{"formula": "amorphous oxide of Ga and Zn in the atomic ratio 5:1", "case": "Ga atom (bonded to 4 O; 2.92 Å from the defect) at an O vacancy holding two H (charge 0; as two H on metals; the missing O was bonded to 3 Ga; nearest metals Ga at 1.7 Å, Ga at 1.9 Å, Ga at 2.0 Å, Ga at 3.2 Å and Zn at 3.2 Å)", "xc": "DFT-r2SCAN", "remark": "not checked against measurements; a learned potential made the glass; includes a lasting rearrangement of the glass; with the core hole its sign may differ", "Ga 1s binding energy shift without final-state effects, relative to the Ga average in the defect-free film [eV]": -0.12, "Ga 1s BE shift (initial state only, same atom, defective minus pristine) [eV]": 0.12}
{"formula": "amorphous oxide of Ga and Zn in the atomic ratio 1:1", "case": "Ga atom (with a share of the trapped electrons; neighbours O at 1.86, 1.90 and 1.98 Å; nearest metal Zn at 2.44 Å; 3.14 Å from the defect) at an O vacancy holding one H (charge -1; as H on metal; the missing O was bonded to 2 Ga and 1 Zn; nearest metals Zn at 1.7 Å, Ga at 1.9 Å, Zn at 2.5 Å, Zn at 3.0 Å and Ga at 3.1 Å)", "xc": "DFT-r2SCAN", "remark": "not checked against measurements; a learned potential made the glass; metals trap two of the electrons; includes a lasting rearrangement of the glass; without the cell's charged background, about 0.2 eV higher per unit of positive charge; with the core hole its sign may differ", "Ga 1s binding energy shift without final-state effects, relative to the Ga average in the defect-free film [eV]": -0.26, "Ga 1s BE shift (initial state only, same atom, defective minus pristine) [eV]": -0.08}
{"formula": "amorphous Ga-Zn oxide (Ga:Zn = 2:1)", "case": "Ga atom (bonded to 4 O; 3.76 Å from the defect) at interstitial H (charge +1; as a hydroxyl; nearest metals Ga at 2.3 Å, Ga at 2.4 Å, Ga at 2.6 Å, Zn at 2.6 Å and Zn at 3.0 Å)", "xc": "DFT-r2SCAN", "remark": "not checked against measurements; a learned potential made the glass; without the cell's charged background, about 0.2 eV higher per unit of positive charge; with the core hole its sign may differ", "Ga 1s binding energy shift without final-state effects, relative to the Ga average in the defect-free film [eV]": -0.24, "Ga 1s BE shift (initial state only, same atom, defective minus pristine) [eV]": -0.07}
{"formula": "a-In–Ga–Zn–O with cation ratio In:Ga:Zn = 3:2:1", "case": "Ga atom (bonded to 5 O; 3.26 Å from the defect) at interstitial H (charge -1; as a hydroxyl; nearest metals Ga at 2.5 Å, Ga at 2.6 Å, Ga at 2.6 Å, In at 2.8 Å and In at 2.8 Å)", "xc": "DFT-r2SCAN", "remark": "not checked against measurements; a learned potential made the glass; it may ionize in a larger cell; metals trap two of the electrons, and in HSE06 such forms are almost never as stable as charge +1; includes a lasting rearrangement of the glass; without the cell's charged background, about 0.2 eV higher per unit of positive charge; with the core hole its sign may differ", "Ga 1s binding energy shift without final-state effects, relative to the Ga average in the defect-free film [eV]": 0.24, "Ga 1s BE shift (initial state only, same atom, defective minus pristine) [eV]": 0.22}